{"compound": "PtSi/ZnTe(001) Schottky contact", "method": "r²SCAN with HSE06 band edges", "remark": "this method failed a lab check: a barrier's change between two contacts on one III–V crystal; this method failed a lab check: a barrier's change between two nitrides or other such compounds on Si or Ge", "barrier height Φ_Bn [eV]": 0.93, "barrier height Φ_Bp [eV]": 1.03}
{"compound": "Cu(111) on ZnWO4(010) (wolframite structure)", "method": "r²SCAN+rVV10 with HSE06 band edges", "barrier height Φ_Bn [eV]": 0.74}
{"compound": "Sn on Ge(111)", "method": "r²SCAN with HSE06 band edges", "barrier height Φ_Bn [eV]": 0.73, "barrier height Φ_Bp [eV]": -0.07}
{"compound": "ScNi2 on ZnO(10-10)", "method": "r²SCAN with HSE06 band edges", "remark": "this method failed its lab check", "barrier height Φ_Bn [eV]": -0.16, "barrier height Φ_Bp [eV]": 2.66}
{"compound": "HfZn2 on AlN(000-1)", "method": "r²SCAN with HSE06 band edges", "remark": "this method failed its lab check", "barrier height Φ_Bn [eV]": 2.97, "barrier height Φ_Bp [eV]": 2.64}
{"compound": "a-Al0.8Si0.2O1.6/4H-SiC interface", "method": "r²SCAN with hybrid band edges", "remark": "a learned potential made the glass; this method failed a lab check: barrier for electrons", "conduction band offset (insulator relative to the semiconductor) [eV]": 1.298}
{"compound": "Yb3Si5/Ga2AsP(001) Schottky contact", "method": "r²SCAN with HSE06 band edges", "remark": "this method failed a lab check: a barrier's change between two contacts on one III–V crystal; this method failed a lab check: a barrier's change between two nitrides or other such compounds on Si or Ge", "barrier height Φ_Bn [eV]": 0.70, "barrier height Φ_Bp [eV]": 1.10}
{"compound": "Ga on ZnO(000-1)", "method": "r²SCAN with HSE06 band edges", "remark": "this method failed its lab check", "barrier height Φ_Bn [eV]": -0.33, "barrier height Φ_Bp [eV]": 2.83}
{"compound": "LaSi on Si(001), with segregated Y", "method": "r²SCAN with HSE06 band edges", "remark": "this method failed its lab check", "barrier height Φ_Bn [eV]": 0.21, "barrier height Φ_Bp [eV]": 0.91}
{"compound": "P6222 NbSi2(0001) on P-421m BaTe3(101)", "method": "r²SCAN+rVV10 with HSE06 band edges", "remark": "this method failed a lab check: a barrier's change between two metals on one substrate", "barrier height Φ_Bn [eV]": 0.70, "barrier height Φ_Bp [eV]": 0.69}
{"compound": "substitutional Ga on the Si site at the WSi2(110)/Si(001) interface", "system": "1.12×10¹⁴ per cm²", "method": "DFT-HSE06", "remark": "an idealized interface; the same calculation in r2SCAN failed its lab check", "electron SBH [eV]": 0.76, "hole Schottky barrier height [eV]": 0.39}
{"compound": "Mo3Si on Si(110), with segregated Zn", "method": "r²SCAN with HSE06 band edges", "remark": "this method failed its lab check", "barrier height Φ_Bn [eV]": 0.47, "barrier height Φ_Bp [eV]": 0.64}
{"compound": "NbSn2 on AlGaN2(0001)", "method": "r²SCAN with HSE06 band edges", "remark": "this method failed its lab check", "barrier height Φ_Bn [eV]": 0.47, "barrier height Φ_Bp [eV]": 3.71}
{"compound": "MgCu2/O-terminated diamond(111) Schottky contact", "method": "r²SCAN with HSE06 band edges", "remark": "this method failed its lab check", "barrier height Φ_Bn [eV]": 4.52, "barrier height Φ_Bp [eV]": 0.78}
{"compound": "the interface of Ti5Si3(0001) on Si(111)", "method": "DFT-r2SCAN", "remark": "an idealized interface; this method failed its lab check", "electron SBH [eV]": 0.50, "hole Schottky barrier height [eV]": 0.28}
{"compound": "P63/mcm Sc5Si3(10-10) on P-4m2 AlInP2(100) [zincblende (110)]", "method": "r²SCAN+rVV10 with HSE06 band edges", "remark": "this method failed a lab check: a barrier's change between two metals on one substrate", "barrier height Φ_Bn [eV]": 0.74, "barrier height Φ_Bp [eV]": 1.45}
{"compound": "Li/ZnO(10-10) Schottky contact", "method": "r²SCAN with HSE06 band edges", "remark": "this method failed its lab check", "barrier height Φ_Bn [eV]": -0.52, "barrier height Φ_Bp [eV]": 3.02}
{"compound": "Pnnm NiSb2(010) contact to I-4 Cu2ZnSnS4(001)", "method": "r²SCAN+rVV10 with HSE06 band edges", "remark": "this method failed a lab check: a barrier's change between two metals on one substrate", "barrier height Φ_Bn [eV]": 0.69, "barrier height Φ_Bp [eV]": 0.64}
{"compound": "Tl(0001) on HfO2(210) (polar orthorhombic hafnia structure)", "method": "r²SCAN+rVV10 with HSE06 band edges", "barrier height Φ_Bn [eV]": 2.25}
{"compound": "Pd5B2/Ge(001) Schottky contact", "method": "r²SCAN with HSE06 band edges", "remark": "this method failed its lab check", "barrier height Φ_Bn [eV]": 0.63, "barrier height Φ_Bp [eV]": 0.02}
{"compound": "a-Be0.8Hf0.2O1.2/InGaAs2 interface", "method": "r²SCAN with hybrid band edges", "remark": "a learned potential made the glass; this method failed its lab check", "conduction band offset (insulator relative to the semiconductor) [eV]": 3.637, "valence band offset (barrier for holes) [eV]": 3.256}
{"compound": "Cmcm FeAl6(001) contact to P63/mmc MoTe2(0001)", "method": "r²SCAN+rVV10 with HSE06 band edges", "remark": "this method failed a lab check: a barrier's change between two metals on one substrate", "barrier height Φ_Bn [eV]": 0.30, "barrier height Φ_Bp [eV]": 0.90}
{"compound": "YIr2/AlGaN2(0001) Schottky contact", "method": "r²SCAN with HSE06 band edges", "remark": "this method failed its lab check", "barrier height Φ_Bn [eV]": 1.77, "barrier height Φ_Bp [eV]": 2.42}
{"compound": "TaSi2/Si(001) Schottky contact, with segregated Ti", "method": "r²SCAN with HSE06 band edges", "remark": "this method failed its lab check", "barrier height Φ_Bn [eV]": 0.60, "barrier height Φ_Bp [eV]": 0.52}